DFT results

Task: estimate the a learned potential, which relaxed it where DFT didn't result for lutetium chromium selenide (Lu₃CrSe₆) (space group C2/m).
Answer: MLIP-relaxed volume 24.98 Å³ per atom, formation energy after relaxation with a machine-learned potential only -1.701 eV per atom and energy above hull (E_hull) from relaxation with only a machine learning interatomic potential 72 meV atom⁻¹

Q: What does a learned potential, which relaxed it where DFT didn't give for potassium palladium oxide (K₃PdO₃) (space group Cmcm)?
A: The MLIP-relaxed volume is 19.25 Å³ per atom, the formation energy after relaxation with a machine-learned potential only is -1.089 eV per atom and the energy above hull (E_hull) from relaxation with only a machine learning interatomic potential is 135 meV atom⁻¹.

Q: What does the learned potential PET-OMATPES, at its own relaxed structure and not DFT's give for gadolinium ruthenium iodide (Gd₈Ru₈I₃) (space group P6̄m2)?
A: The MLIP-relaxed volume is 28.80 Å³ per atom, the formation energy after relaxation with a machine-learned potential only is -0.488 eV per atom and the energy above hull (E_hull) from relaxation with only a machine learning interatomic potential is 114 meV atom⁻¹.

Q: What does the learned potential PET-OMATPES, at its own relaxed structure and not DFT's give for calcium nickel arsenide (CaNi₄As₄) (space group Cmmm)?
A: The MLIP-relaxed volume is 17.47 Å³ per atom, the formation energy after relaxation with a machine-learned potential only is -0.458 eV per atom and the energy above hull (E_hull) from relaxation with only a machine learning interatomic potential is 75 meV atom⁻¹.

Q: What does the learned potential PET-OMATPES, at its own relaxed structure and not DFT's give for potassium europium gold germanide (KEuAu₅Ge₃) (space group P4/nmm)?
A: The MLIP-relaxed volume is 21.93 Å³ per atom, the formation energy after relaxation with a machine-learned potential only is -0.390 eV per atom and the energy above hull (E_hull) from relaxation with only a machine learning interatomic potential is 32 meV atom⁻¹.

Task: estimate the the learned potential PET-MAD, at its own relaxed structure and not DFT's result for potassium gold arsenide (KAu₃As₂) (space group P1).
Answer: MLIP-relaxed volume 30.80 Å³ per atom, formation energy after relaxation with a machine-learned potential only -0.255 eV per atom and energy above hull (E_hull) from relaxation with only a machine learning interatomic potential 19 meV atom⁻¹

Q: What does a learned potential, which relaxed it where DFT didn't give for intermetallic Li₃Gd₃Mg₁₂Ru₂ (space group P4/mmm)?
A: The MLIP-relaxed volume is 21.74 Å³ per atom, the formation energy after relaxation with a machine-learned potential only is -0.090 eV per atom and the energy above hull (E_hull) from relaxation with only a machine learning interatomic potential is 10 meV atom⁻¹.

Task: estimate the the learned potential PET-OMATPES, at its own relaxed structure and not DFT's result for intermetallic CsMnAu₄Ga₃ (space group Cm).
Answer: MLIP-relaxed volume 22.35 Å³ per atom, formation energy after relaxation with a machine-learned potential only -0.314 eV per atom and energy above hull (E_hull) from relaxation with only a machine learning interatomic potential 30 meV atom⁻¹

Task: estimate the the learned potential PET-OMATPES, at its own relaxed structure and not DFT's result for cesium niobium vanadium bromide (Cs₂NbVBr₆) (space group P3̄m1).
Answer: MLIP-relaxed volume 32.26 Å³ per atom, formation energy after relaxation with a machine-learned potential only -1.465 eV per atom and energy above hull (E_hull) from relaxation with only a machine learning interatomic potential 83 meV atom⁻¹

Task: estimate the a learned potential, which relaxed it where DFT didn't result for sodium bismuth magnesium oxide (Na₃BiMgO₅) (space group P1̄).
Answer: MLIP-relaxed volume 11.79 Å³ per atom, formation energy after relaxation with a machine-learned potential only -1.852 eV per atom and energy above hull (E_hull) from relaxation with only a machine learning interatomic potential 9 meV atom⁻¹

Q: What does the learned potential PET-OMATPES, at its own relaxed structure and not DFT's give for calcium iron fluoride (Ca₂FeF₆) (space group Immm)?
A: The MLIP-relaxed volume is 12.51 Å³ per atom, the formation energy after relaxation with a machine-learned potential only is -3.568 eV per atom and the energy above hull (E_hull) from relaxation with only a machine learning interatomic potential is 48 meV atom⁻¹.

Q: What does a learned potential, which relaxed it where DFT didn't give for vanadium iron cobalt boride (VFeCo₃B₅) (space group P2₁/m)?
A: The MLIP-relaxed volume is 7.98 Å³ per atom, the formation energy after relaxation with a machine-learned potential only is -0.402 eV per atom and the energy above hull (E_hull) from relaxation with only a machine learning interatomic potential is 45 meV atom⁻¹.

Q: What does a learned potential, which relaxed it where DFT didn't give for Cs2Co3Nb3Te12 (space group P1)?
A: The MLIP-relaxed volume is 32.45 Å³ per atom, the formation energy after relaxation with a machine-learned potential only is -0.519 eV per atom and the energy above hull (E_hull) from relaxation with only a machine learning interatomic potential is 47 meV atom⁻¹.

Task: estimate the a learned potential, which relaxed it where DFT didn't result for LiSiBO4 (space group Pc).
Answer: MLIP-relaxed volume 9.23 Å³ per atom, formation energy after relaxation with a machine-learned potential only -2.826 eV per atom and energy above hull (E_hull) from relaxation with only a machine learning interatomic potential 100 meV atom⁻¹

Task: estimate the a learned potential, which relaxed it where DFT didn't result for H₄KMnO₄ (space group P1̄).
Answer: MLIP-relaxed volume 10.59 Å³ per atom, formation energy after relaxation with a machine-learned potential only -1.477 eV per atom and energy above hull (E_hull) from relaxation with only a machine learning interatomic potential 27 meV atom⁻¹

Q: What does the learned potential PET-MAD, at its own relaxed structure and not DFT's give for HfIr3 (space group P63/mmc)?
A: The MLIP-relaxed volume is 15.38 Å³ per atom, the formation energy after relaxation with a machine-learned potential only is -0.831 eV per atom and the energy above hull (E_hull) from relaxation with only a machine learning interatomic potential is 14 meV atom⁻¹.

Task: estimate the the learned potential PET-MAD, at its own relaxed structure and not DFT's result for Rh2BeGaSi (space group P3m1).
Answer: MLIP-relaxed volume 13.88 Å³ per atom, formation energy after relaxation with a machine-learned potential only -0.505 eV per atom and energy above hull (E_hull) from relaxation with only a machine learning interatomic potential 199 meV atom⁻¹

Task: estimate the the learned potential PET-MAD, at its own relaxed structure and not DFT's result for MgPd3As2O12 (space group P2/m).
Answer: MLIP-relaxed volume 12.00 Å³ per atom, formation energy after relaxation with a machine-learned potential only -1.010 eV per atom and energy above hull (E_hull) from relaxation with only a machine learning interatomic potential 90 meV atom⁻¹